Cu(111) (clean surface), trichloro(cyclopentadienyl)hafnium adsorbed, 0.88 nm² slab cell, gas phase at 10 Pa by transition-state theory on r2SCAN+rVV10 => log₁₀ of the equilibrium fractional surface coverage of the undissociated molecule at 250 °C, reactions excluded -3.4
InGaZnO4 (amorphous, low density, 5.53 g/cm³), O atom (bonded to 1 In and 2 Ga; 2.86 Å from the defect) at an O vacancy holding one H (charge -1; as H on metal; the missing O was bonded to 3 In and 1 Ga; nearest metals Zn at 1.4 Å, In at 1.8 Å, In at 2.3 Å, Ga at 3.0 Å and Ga at 3.5 Å) by HSE06 on r2SCAN geometries (remark: such values missed their lab check; a learned potential made the glass; metals trap two of the electrons, and in HSE06 such forms are almost never as stable as charge +1; includes a lasting rearrangement of the glass) => C_Q(¹⁷O) 3.71 MHz
CH3N adsorbate on the Al/Rh-terminated RhAl(110) facet by r2SCAN+rVV10//rev-vdW-DF2 (remark: the same calculation in rev-vdW-DF2 missed its lab check) => formation energy E_f with respect to gaseous CH4, NH3 and H2 0.77 eV
Si(110) surface with all other surface sites capped by H, reaction AsCl3(g) → AsCl2* + Cl* (dissociative adsorption) at two bonded surface atoms (bare Si and bare Si), A = 1.25 nm² per surface cell by HSE06-D3(BJ)//r2SCAN+rVV10 with a ωB97M-V cluster correction (remark: not checked against measurements) => energy of adsorption before reaction, with negative values for bound states -0.50 eV, reaction energy relative to the separated reactants -3.31 eV
substitutional Hf on an In site near the amorphous HfO2/amorphous In2O3 interface, at a depth of 3.0 Å in amorphous In2O3 from interface 1 by HISS (remark: one site in one model; shallow levels aren't counted; includes a wider rearrangement of the stack) => thermodynamically stable charge state with E_F at the valence band maximum of amorphous In2O3 3 e, stable charge state at the CBM of amorphous In2O3 1 e
clean Ge(001)-(2×1), reaction C (adatom) + Ge (top layer) → C (top layer) + Ge (adatom) (an adatom's exchange into the top layer), A = 2.56 nm² per surface cell by r2SCAN+rVV10 (remark: not checked against measurements) => net energy change on reaction, ΔE -0.79 eV
formation of Rh(SiH3)2(acac) from Rh(acac) and Si2H6 via gas-phase oxidative addition, acac: acetylacetonate by ωB97X-D3(BJ) (remark: a ground state's spin is unsure) => relative entropy ΔS of the singlet TS in step 2 of 2 at 298 K and 1 bar (separated reactants as zero) -193.9 J/(mol K), ΔZPE‡ relative to separated reactants (singlet path, step 2 of 2) 8.5 kJ mol⁻¹
amorphous In-Ga-Zn oxide (In:Ga:Zn = 1:1:2), O atom (bonded to 2 Ga and 1 Zn at 1.79 to 1.94 Å), defect-free, quenched sample 6 by DFT-r2SCAN (remark: such values missed their lab check; a learned potential made the glass) => C_Q(¹⁷O) 5.39 MHz, EFG tensor asymmetry 0.27
CH3CH2C(a) → CH3CHC(a) + H(a) on the Al-terminated (001) face of θ-CuAl2 by harmonic transition-state theory on rev-vdW-DF2 (remark: this method missed its lab check on barriers; the surface itself rearranges) => log₁₀ of the forward rate constant k_f (s⁻¹) at 200 °C 2.5, log₁₀ of the forward rate constant k_f (s⁻¹) at 300 °C 4.3, log₁₀ of the forward rate constant k_f (s⁻¹) at 400 °C 5.6, log10(k_rev/s⁻¹) at 300 °C, per site at unit coverages 8.3
hexagonal SiC in P63mc, Si_C at the (4,1) SF on (0001), polytype 4H, Zhdanov numbers along the outward normal of the Si face, net charge 0 by PBEsol on rescaled r2SCAN geometries (VASP) (remark: not checked against measurements) => segregation energy at the site closest to the fault plane (relative to the bulk cubic site, negative if bound) 0.026 eV, energy of segregation from the cubic site of the bulk crystal to the preferred site close to the fault (negative when bound) -0.006 eV
atomic O adsorbed on fluorinated rutile TiO2(110), with 5.2 terminal F and 5.2 bridging F per nm², adsorbate density 0.87 nm^-2 by RPBE-D3//r2SCAN+rVV10 (remark: not checked against measurements; depends on the slab's thickness; the surface is metastable, as it has a lower form) => ΔE_ads (negative means binding) -1.02 eV, E(adsorbate/surface) − E(surface) − ½E(O2) 1.88 eV
isolated system of one neutral argon atom and one neutral rhodium atom, lowest electronic state found, relative to the separated-atom limit by scalar-relativistic Hartree-Fock (remark: not checked against measurements) => interaction energy at a separation of 0.25 Å 8615.8 eV, interaction energy at a separation of 0.3 Å 5733.0 eV, interaction energy at a separation of 0.35 Å 3960.6 eV, interaction energy at a separation of 0.4 Å 2752.0 eV, interaction energy at a separation of 0.45 Å 1975.8 eV, interaction energy at a separation of 0.5 Å 1458.7 eV
reaction cyclo[CH(SiH2)CHCHCHCH]* → (Cp)* + SiH2* on Ni/Si-terminated NiSi(010) (axes b < a < c) by rev-vdW-DF2 => Si-C bond length in the transition state (breaking bond) 2.46 Å, transition-state imaginary-mode wavenumber with immobile slab atoms, sign dropped 255 1/cm, net charge on the adsorbate at the saddle point (Bader partitioning) -1.28 e, zero-point vibrational energy correction to the forward reaction barrier -0.08 eV
second transition state in the aqueous cleavage of the Si-O bond of Si(OH)2-O in the ring Si(OH)2O(Si(OH)2O) (a cluster model of strained SiO2) by H3PO4, 3 further explicit waters, etchant at 1 mol/L, associative path; at this point: H transfer by ωB97M-V/SMD//B3LYP-D4 => WBI of the Si–O bond to the leaving group 0.46, partial charge on the central Si from IAO population analysis 1.89 e, leaving O atom charge (IAO) -1.03 e
gaseous SiN, name: silicon mononitride by ωB97M-V//ωB97X-D3(BJ) => adiabatic ionization potential 9.75 eV, EA (adiabatic) 2.80 eV
tetragonal (P42/nmc) ZrO2 with Si on 6.25% of the cation sites, clamped to the polar phase's (111) plane at +3% biaxial strain, in its own lowest orientation, one quasi-random Zr30Si2O64 cell by r2SCAN+rVV10 (remark: not checked against measurements; the tetragonal cell is distorted, and is tetragonal only on average) => average high-frequency dielectric constant ε_∞ 4.90